First-principles data

At the LAK level, Ir3Cd3Nb2 (R-3m, rhombohedral) (1 + 1 superlattice) (remark: doubtful: it includes the strain energy of another functional's geometry) shows an enthalpy of formation of 0.09 eV per atom.
According to HSE, Cu4Pt3Pd3 (P2/m, monoclinic) (1 + 1 superlattice) has an enthalpy of formation of -0.09 eV per atom.
According to r²SCAN, RhMn3Ti2Zr2 (P4mm, tetragonal) (2 + 2 superlattice) (remark: doubtful) has an enthalpy of formation of -0.29 eV per atom.
According to r²SCAN, MnFeCo2Ge2 (Pmc21) (1 + 1 superlattice) has an enthalpy of formation of -0.12 eV per atom.
According to PET-OMAD-S (machine-learned potential), CuRuPdHf (P4/mmm, tetragonal) (2 + 2 superlattice) has an enthalpy of formation of -0.47 eV per atom.
At the PET-OMat-S (machine-learned potential) level, AgCuPd4La4 (Pmma, orthorhombic) (2 + 2 superlattice) shows an enthalpy of formation of -0.64 eV per atom.
According to r2SCAN+rVV10, V2CoIrNi2Si6 (Pm) (1 + 1 superlattice) has an enthalpy of formation of -0.45 eV per atom.
According to MS-PBEl, FeCrSiGe (P4/nmm, tetragonal) (1 + 1 superlattice) (remark: doubtful: it includes the strain energy of another functional's geometry) has an enthalpy of formation of 0.01 eV per atom.
At the PET-MAD-S 1.6 (machine-learned potential) level, a sheet of PbAt2 (remark: doubtful: it includes the strain energy of another functional's geometry) shows an enthalpy of formation of -0.72 eV per atom.
At the PET-OMat-S (machine-learned potential) level, ordered Cr4In0.5Ga0.5 (P4/m, tetragonal) (1 + 1 superlattice) (remark: not the ground state) shows an enthalpy of formation of 0.16 eV per atom.
According to GGA-PBEsol, Fe2CoNi4W (P4/mmm) (1 + 1 superlattice) has an enthalpy of formation of -0.04 eV per atom.
At the GGA-PBEsol level, ordered CoVSe1.5S1.5 (Pm, monoclinic) (1 + 1 superlattice) shows an enthalpy of formation of -0.69 eV per atom.